Simulation summary

Formula & System & Theory & Remark & Result \\
\hline
gas-phase reaction SiCl3OC(CH3)(CHC(CH3)(O)) → SiCl3OC(CH3)(CHC(CH2)(O)) + H & - & PBE0-D3(BJ) & not checked against measurements & heat of reaction, ΔH, at 298 K 369.9 kJ mol⁻¹; Δ$_{r}$S(298 K, 1 bar) 110 J/(mol K) \\
[Cu(H$_{2}$O)$_{4}$]⁺(aq) + C$_{3}$H$_{3}$N$_{2}$⁻(aq) ⇌ [Cu(C$_{3}$H$_{4}$N$_{2}$)(OH)](aq) + 3 H$_{2}$O & ligand, in any protonation state: pyrazole & DLPNO-CCSD(T)/CBS//B3LYP-D4 plus ωB97M-V/SMD solvation with no outer waters & the same calculation in ωB97M-V/SMD missed its lab check; the method's mean absolute error on like measurements is 9.5 log units & log10 of the association constant at 25 °C 22.9 \\
free-standing (011) slab of polar orthorhombic (Pca21) HfO$_{2}$ with 6 cation layers & bulk P ∥ c, clean slab & HSE06 on r2SCAN+rVV10 geometries & not checked against measurements; it may have no barrier to the lower form; only metastable & vacuum level difference between the polar faces (positive minus negative) -1.40 eV \\
wurtzite GaN & F on the N site next to Mg on the Ga site, charge state +1 & r²SCAN & such values missed their lab check & initial-state E$_{B}$(defective) − E$_{B}$(pristine) for N 1s, averaged over 3 atoms 2.5 Å from the defect center -0.40 eV; initial-state E$_{B}$(defective) − E$_{B}$(pristine) for N 1s, averaged over 3 atoms 3.3 Å from the defect center 0.63 eV; initial-state E$_{B}$(defective) − E$_{B}$(pristine) for N 1s, averaged over 2 atoms 3.8 Å from the defect center 0.67 eV; initial-state E$_{B}$(defective) − E$_{B}$(pristine) for N 1s, averaged over 2 atoms 4.0 Å from the defect center 0.67 eV \\